{"compound": "monoclinic Y2NiF8", "space_group": "#12", "system": "(110) slab, 16.5 Å thick", "method": "r2SCAN+rVV10", "surface energy [J/m2]": 1.26}